Calculated properties

## adsorbate-free W(110) surface, ordered monolayer of the phosphonic acid C12H27O3P (R-PO(OH)2 → RPO3H* + ½ H2, R = dodecyl), coverage 3.54 molecules nm⁻², 1 per surface cell
BEEF-vdW on rev-vdW-DF2 geometries results
remark: this kind of calculation missed its lab check; such changes were mostly too negative
change in work function on coating: -2.06 eV

## Si(111) with a full monolayer of atomic H in atop positions, ordered monolayer of the alkyne C8H6 (Si-H* + R-C≡CH → Si-CH=CHR*, R = phenyl), coverage 5.21 molecules nm⁻², 2 per surface cell
r²SCAN+rVV10 on rev-vdW-DF2 geometries results
remark: this kind of calculation missed its lab check; such changes were mostly too negative
change in work function on coating (the step in the vacuum level, with no band bending): -1.18 eV

## clean monoclinic HfO2(001), ordered monolayer of the sulfonic acid C18H38O3S (R-SO3H → RSO3* + H*, R = octadecyl, H* on a surface anion), coverage 2.53 molecules nm⁻², 2 per surface cell
rev-vdW-DF2 results
remark: this kind of calculation missed its lab check; such changes were mostly too negative; includes a rearrangement of the surface
change in work function on coating (the step in the vacuum level, with no band bending): -1.30 eV

## surface-hydroxylated alpha-Al2O3(0001) with bridged OH groups at an areal density of 15.3 nm⁻², ordered monolayer of the aminosilane C14H16F17NSi (O-H* + R-SiMe2(NMe2) → O-SiMe2R* + HNMe2, R = 1H,1H,2H,2H-perfluorodecyl), coverage 3.41 molecules nm⁻², 2 per surface cell
optB88-vdW on rev-vdW-DF2 geometries results
remark: this kind of calculation missed its lab check; such changes were mostly too negative
change in work function on coating (the step in the vacuum level, with no band bending): 2.35 eV